{"compound": "tetragonal AgCsCl2", "system": "(100) surface plane, 9.9 Å film", "method": "HSE06", "ionization energy [eV]": 6.28}
{"compound": "Zn6S5Se", "space_group": "#5", "system": "(100) surface plane, 11.5 Å film", "method": "LDA", "ionization energy [eV]": 5.96}
{"compound": "BaZnO2 (barium zincate)", "space_group": "#33", "system": "(100) surface plane, 6.3 Å film", "method": "HISS", "ionization energy [eV]": 4.48}
{"compound": "Zn5MgO6", "space_group": "#12", "system": "(100) surface plane, 19.1 Å film", "method": "r²SCAN+D4", "ionization energy [eV]": 5.16}
{"compound": "KO (potassium peroxide)", "space_group": "#64", "system": "(110) surface plane, 7.2 Å film", "method": "r²SCAN+D3(BJ)-ATM", "ionization energy [eV]": 2.52}
{"compound": "AlCsH2", "space_group": "#63", "system": "(100) surface plane, 14.8 Å film", "method": "HSE06", "ionization energy [eV]": 2.44}
{"compound": "SnAs (tin arsenide)", "space_group": "#160", "system": "two-dimensional structure, 2 layers", "method": "HSE06+D3(BJ)", "ionization energy [eV]": 5.17}
{"compound": "CdMg2S2Se", "space_group": "#36", "system": "(010) surface plane, 10.7 Å film", "method": "r2SCAN", "ionization energy [eV]": 6.41}
{"compound": "ordered In0.2Ga0.8As0.4Sb0.6", "space_group": "#160", "system": "(11-20) surface plane, 6.4 Å film", "method": "PBEsol", "ionization energy [eV]": 4.76}
{"compound": "AgNaC2", "space_group": "#123", "system": "(110) surface plane, 13.1 Å film", "method": "HSE06", "ionization energy [eV]": 6.00}
{"compound": "SrCa5O6", "space_group": "C2/m", "system": "(010) surface, 10.3 Å film", "method": "PBEsol", "ionization energy [eV]": 3.71}
{"compound": "ordered InTe0.25Se0.375S0.375", "space_group": "#8", "system": "two-dimensional structure, 1 layer", "method": "r²SCAN+D3(BJ)-ATM", "remark": "doubtful", "ionization energy [eV]": 5.72}
{"compound": "NiVBaAs2", "space_group": "#119", "system": "(100) surface plane, 4.0 Å film", "method": "PBEsol", "ionization energy [eV]": 4.30}
{"compound": "hexagonal Gd2O3", "space_group": "P-3m1", "system": "(0001) surface, 17.5 Å film", "method": "PBEsol", "ionization energy [eV]": 5.85}
{"compound": "ordered Mg0.5Cd0.5Te", "space_group": "#31", "system": "(100) surface plane, 11.4 Å film", "method": "HSE06", "ionization energy [eV]": 6.11}
{"compound": "AuScCaTe3", "space_group": "#11", "system": "(110) surface plane, 10.9 Å film", "method": "HSE06", "ionization energy [eV]": 4.87}
{"compound": "Ca3W2N6", "space_group": "I4/mmm", "system": "(101) surface, 11.4 Å film", "method": "HSE06", "ionization energy [eV]": 4.42}
{"compound": "HPN2", "space_group": "#19", "system": "(100) surface plane, 7.0 Å film", "method": "HSE06", "ionization energy [eV]": 6.41}
{"compound": "BiSrO2Br", "space_group": "#11", "system": "(010) surface plane, 8.5 Å film", "method": "r²SCAN+D3(BJ)-ATM", "ionization energy [eV]": 5.94}
{"compound": "ordered Sr0.5Ca0.5O", "space_group": "#123", "system": "(110) surface plane, 17.4 Å film", "method": "LDA", "ionization energy [eV]": 3.49}
{"compound": "MoSeTe", "space_group": "#58", "system": "two-dimensional structure, 1 layer", "method": "OFR2", "ionization energy [eV]": 5.02}
{"compound": "In5NP4", "space_group": "#160", "system": "(11-20) surface plane, 4.0 Å film", "method": "HSE06", "ionization energy [eV]": 5.96}
{"compound": "CuAlSe2 (copper aluminum diselenide)", "space_group": "#160", "system": "(11-20) surface plane, 5.9 Å film", "method": "HSEsol", "remark": "doubtful: this k-mesh is coarse for a metal", "ionization energy [eV]": 5.81}
{"compound": "PtSrBaO3", "space_group": "#12", "system": "(100) surface plane, 6.5 Å film", "method": "r2SCAN", "ionization energy [eV]": 2.27}
{"compound": "ordered Mg0.2Zn0.8Se", "space_group": "#82", "system": "(100) surface plane, 13.5 Å film", "method": "PBEsol", "ionization energy [eV]": 5.77}
{"compound": "PtSn4S3Se7", "space_group": "#8", "system": "two-dimensional structure, 1 layer", "method": "rev-vdW-DF2", "remark": "doubtful", "ionization energy [eV]": 6.24}
{"compound": "Au2SnF8", "space_group": "#2", "system": "two-dimensional structure, 2 layers", "method": "r²SCAN+D3(BJ)-ATM", "ionization energy [eV]": 9.24}
{"compound": "TlLi2Cl3", "system": "(010)-oriented film, about 8 Å thick (on the ordered crystal's own axes), with In for the outermost Tl", "method": "optB88-vdW", "ionization energy [eV]": 6.42}
{"compound": "GaIn5Sb6", "space_group": "#5", "system": "(100) surface plane, 20.5 Å film", "method": "HSE06", "ionization energy [eV]": 4.81}
{"compound": "BeZn2SSe2", "space_group": "Imm2", "system": "(100) surface, 5.7 Å film", "method": "HSE06", "ionization energy [eV]": 6.35}
{"compound": "Na4InBr5", "system": "(100) film, about 14 Å thick ({310} on the underlying cubic axes)", "method": "HISS", "ionization energy [eV]": 4.59}
{"compound": "Ba2CN2Br2", "space_group": "C2/m", "system": "(010) surface, 11.5 Å film", "method": "HSEsol", "ionization energy [eV]": 5.34}